Computed values

harmonic transition-state theory on optB88-vdW//rev-vdW-DF2 predicts that the reaction HfCpNCl2* → HfCpNCl* + Cl* on Hf/N-terminated HfN(100) (remark: the same calculation in rev-vdW-DF2 missed its lab check on barriers) has a log10 of the forward rate constant in s⁻¹ at 200 °C of 11.5, a log10 of the forward rate constant in s⁻¹ at 300 °C of 11.7, a log10 of the forward rate constant in s⁻¹ at 400 °C of 11.8 and a 300 °C reverse rate constant per site at unit coverages, log10(k/s⁻¹) of 8.9.
r²SCAN predicts that an In atom (bonded to 5 O; 3.04 Å from the defect) at interstitial H (charge +1; as a hydroxyl; nearest metals In at 2.6 Å, Ga at 2.7 Å, In at 2.7 Å, In at 2.8 Å and In at 2.8 Å) in amorphous indium gallium zinc oxide with an atomic ratio of In:Ga:Zn = 3:1:1 (remark: such values missed their lab check, which had only other elements; a learned potential made the glass) has a C_Q (e²qQ/h) of ¹¹⁵In of 170 MHz and an electric field gradient asymmetry parameter of 0.49.
DD-PBE0 predicts that chlorine interstitial defect in amorphous In-Ga-Zn oxide of metal composition In:Ga:Zn = 4:1:1 (mean over sites, Fermi level at the conduction band minimum, against ½Cl2) (remark: a learned potential made the glass; not checked against measurements) has an E_f (q = -1) of -0.92 eV.
PBEsol on rescaled r2SCAN geometries gives a freestanding 1.3 nm thick membrane with (0001) surface orientation, made of tantalum nitride (P-6m2, hexagonal) (9-atomic-layer slab, Ta termination on both surfaces, ordered F overlayer adsorbed on the upper one at a coverage of 6.7 atoms/nm², 300 K, current ∥ [11-20]) (remark: not checked against measurements; a slightly lower magnetic state may exist) a width-normalized ballistic conductance of 5.30 G₀/nm, a Sharvin conductance per unit cross section G_Sh/A of 0.317 ×10¹⁵ S/m², a ballistic conductance per unit area relative to bulk of 6.84 and a conductivity relative to bulk at the same constant relaxation time of 6.05.
r²SCAN predicts that tin incorporated on the silicon sublattice in niobium disilicide (P6_222, hexagonal) has a Sn Bader charge of -0.11 e, a local magnetic moment on Sn of 0 Bohr magnetons, a V_rel of 9.4 Å³, a nearest Sn–Si separation of 2.68 Å and a nearest Sn–Nb separation of 2.70 Å.
rev-vdW-DF2 predicts that an ordered monolayer of the amine C6H7N (R-NH2 → RNH2*, R = phenyl) on unmodified ruthenium (10-10) (molecules packed at 3.49 per nm², 2 to a cell) (remark: this kind of calculation missed its lab check; a ring has leant over, and binds through its carbons) has a ML thickness (top atom of uncoated substrate to top atom of film, leaving out H) of 4.1 Å.
rev-vdW-DF2 gives an adlayer of NH2 on Al/Ru-terminated RuAl(110) (1.01 nm² cell) (remark: not checked against measurements; lies above a mixture of thinner and denser layers in rev-vdW-DF2) a mean formation energy per adsorbate at 12.8 per nm², against NH3(g) and H2(g) of -0.16 eV.
DD-PBE0 on HSE06 geometries predicts that aluminum incorporated on the hafnium sublattice next to scandium incorporated on the hafnium sublattice in hafnia (Pca2_1, orthorhombic) (charge -1, spin 1/2, about C1 symmetry, nucleus: Hf with 7 O at 2.03 to 2.29 Å, 2.29 Å from the atom with the most spin) (remark: this charge is never the stable one; the electron may be partly the host's own; the isotropic part lacks core polarization) has a Hf-177 isotropic HFCC of -8.94 MHz and a ¹⁷⁷Hf anisotropic hyperfine parameter b (A∥ = a + 2b) of -0.23 MHz.
r2SCAN ΔSCF predicts that chlorine incorporated on the sulfur sublattice next to a sulfur vacancy in zincblende zinc sulphide (F-43m, cubic) (charge +1, atom: S with 4 Zn at 2.26 to 2.36 Å, 3.8 Å from the defect) (remark: such values missed their lab check, which had only other elements) has an E_B(S 2p) − E_B(S 2p, perfect crystal) of 0.44 eV, an initial-state term of ΔE_B(S 2p) (defective minus perfect crystal) of 0.47 eV and a final-state relaxation contribution to the S 2p BE shift from the perfect-lattice value of -0.03 eV.
r²SCAN gives Be on Si's site next to Cl on C's site in 4H-SiC (P63mc) (4H polytype, charge -1, on the Si site with 4 C at 1.88 to 1.89 Å and the C site with 4 Si at 1.88 to 1.90 Å, atom: Be with 3 C at 1.81 Å and 1 Cl at 2.22 Å, part of the defect) a Be Bader charge q (ground state) of 1.64 e.
r2SCAN+rVV10 gives the reaction Al-O + H2 → Al-H + H-O of one molecule with one Al-O bond in a-Al3O3N (for one 1.74 Å bond between the attacked Al (bound to 3 O, 1 N) and the leaving O (bound to 3 Al, at 117° and 126° to the bond), selected for a low-energy transition state) (remark: a learned potential made the glass; other bonds change too; the attacked bond doesn't fully break) a ZPE correction to the reaction energy (from the gas-phase molecule and pristine glass) of 0.28 eV.
r2SCAN+rVV10 gives one Cs atom on free-standing monolayer 1T-ZrS2 with one S vacancy in the upper face (remark: not checked against measurements) a permeation barrier through the sheet from the upper side, relative to the adsorption site where the atom lands of 5.41 eV and a through-layer migration barrier for an atom landing on the lower face, relative to its landing site of 5.46 eV.
r²SCAN gives an O atom (bonded to 2 Ga and 1 Zn; 3.81 Å from the defect) at interstitial H (charge +1; as a hydroxyl; nearest metals Ga at 2.3 Å, Zn at 2.4 Å, Ga at 2.5 Å, Ga at 2.5 Å and Zn at 2.6 Å) in amorphous GaZnO_x (Ga/Zn = 2/1) (remark: not checked against measurements; a learned potential made the glass; without the cell's charged background, about 0.2 eV higher per unit of positive charge; with the core hole its sign may differ) an initial-state O 1s core-level shift (CLS) from the mean O binding energy in the defect-free film of -0.05 eV and an initial-state oxygen 1s core-electron binding energy minus that of the same atom without the defect of 0.09 eV.
PBEsol on HSE06 geometries gives molybdenum incorporated on the gallium sublattice in β-gallium(III) oxide (C2/m, monoclinic) (charge 0, spin 3/2, on the Ga site with 6 O at a mean 2.00 Å, about Cs symmetry, nucleus: Ga with 4 O at 1.83 to 1.87 Å, 3.43 Å from the atom with the most spin, mean of 2 alike) a C_Q(⁶⁹Ga) of 14.9 MHz and a spin density integrated over the atom's Voronoi cell of 0.004 electrons.
r2SCAN+rVV10 gives an m-HfO2 (111) slab in vacuum (P21/c, 6 cation layers) (2 substitutional La (surface-layer Hf site) and 1 V_O per 49 Å² supercell, clean slab) (remark: not checked against measurements) a solution energy (hexagonal La2O3 consumed, monoclinic HfO2 formed) of -0.792 eV per La and a ΔE_vac(doped) − ΔE_vac(undoped) with ΔE_vac taken as dopant-side face minus far face of -0.63 eV.
transition-state theory with Eckart tunneling on r2SCAN-D4//ωB97X-D3(BJ) (ωB97X-V for some structures) predicts that the gas-phase protolysis WH2(O)Cl2 + H2 → WH3(O)Cl + HCl (remark: the same calculation in ωB97M-V missed its lab check on rates) has a log10 of the high-pressure-limit rate constant (cm³ molecule⁻¹ s⁻¹) at 100 °C of -26.6, a log10 of the high-pressure-limit rate constant (cm³ molecule⁻¹ s⁻¹) at 200 °C of -23.5, a log10 of the high-pressure-limit rate constant (cm³ molecule⁻¹ s⁻¹) at 300 °C of -21.5 and a log10 of the high-pressure-limit rate constant (cm³ molecule⁻¹ s⁻¹) at 400 °C of -20.1.
G0W0@ωB97X-D3(BJ)//ωB97X-D3(BJ) gives gaseous SeCl(NMe2) (name: chloro(dimethylamido)selenium) a vertical ionization energy from occupied level 7 (counted from the HOMO, degenerate levels as one) of 13.9 eV, a vertical ionization energy from occupied level 8 (counted from the HOMO, degenerate levels as one) of 14.5 eV, a vertical ionization energy from occupied level 9 (counted from the HOMO, degenerate levels as one) of 16.0 eV, a vertical ionization energy from occupied level 10 (counted from the HOMO, degenerate levels as one) of 16.3 eV and a vertical ionization energy from occupied level 11 (counted from the HOMO, degenerate levels as one) of 19.7 eV.
HSE06 gives iron incorporated on the lithium sublattice in ferroelectric lithium tantalate (remark: a further charge may be stable; this method missed its lab check) a maximum stable charge state, q_max of 4 e and a lowest stable charge state of 0.00 e.
GGA-PBEsol predicts that Ca-doped t-HfO2 (P42/nmc) with 3.12% cation substitution, 1.56% charge-compensating and 3.12% uncompensated O vacancies per O site (zero stress, one Hf31CaO61 special quasirandom structure (SQS)) (remark: not checked against measurements; the tetragonal cell is distorted, and is tetragonal only on average) has a shortest axis of the pseudocubic unit cell of 5.056 Å, an intermediate axis length of the pseudocubic unit cell of 5.065 Å and a longest pseudocubic lattice parameter of 5.153 Å.
r²SCAN predicts that H interstitial near the interface between HfO2 and In-terminated InP(001) (6.2 Å into the InP from interface 2, the lower cation-terminated (001) face of InP against HfO2, bonded to 1 P at charge +1, bonded to 1 In at charge -1, Fermi level at the VBM of InP, against H2 molecules) (remark: one site in one model; not checked against measurements) has an E_f (q = 0) of 1.62 eV.
GGA-PBEsol gives sphalerite-structure AlN:(Zn,Sn) with 25 at.% Zn and 25 at.% Sn relative to all cations (zero stress, one Al24Zn12Sn12N48 special quasirandom structure (SQS)) (remark: not checked against measurements) an a-axis length of 4.562 Å.
a mean-field microkinetic model on optB88-vdW//rev-vdW-DF2 (worse than guessing on published processes) predicts that thermal atomic layer deposition of Co on Co(0001) from Co(CH2CHCH2)(CO)3 and HCOOH, with Co(CH2CHCH2)(CO)3 dosed first (doses: 10 Pa for 2 s then 100 Pa for 10 s, with 5 s purges) (remark: this model missed its lab check; the model has no sink for the precursor's carbon, so any that stays limits growth; saturation is unsure, as dense layers rebuild the surface; self-limited growth) has a net Co growth per cycle at 400 °C of 7.2 atoms/nm².
r2SCAN+rVV10//rev-vdW-DF2 gives HCOOH* → HCOO* + H* on EtCp-precovered Rh(211) (1.7 EtCp/nm²) (simulation cell of 1.78 nm² in the surface plane) (remark: the same calculation in rev-vdW-DF2 missed its lab check on clean surfaces' barriers; the slab's lower magnetic state isn't used; the clean surface's cell may differ in width) a ΔE_TS relative to the clean surface (gas-phase reference for both) of -0.07 eV.
r2SCAN+rVV10 predicts that a substrate-free TiO2 film (tetragonal rutile, P42/mnm) with (110) orientation and 6 layers of cations (2 × 1 lateral supercell, no passivation, Ca_Ti ×1 and V_O ×1 per 38 Å² cell, dopants in the mid-slab layers) (remark: not checked against measurements) has a mean CN_eff(Ca) of 5.4, an average Ca bond length of 2.271 Å, an average Bader effective charge of Ca of 1.58 e, a minimum distance between Ca and the oxygen vacancy of 1.34 Å and an average change in bond vectors far from the dopants of 0.02 Å.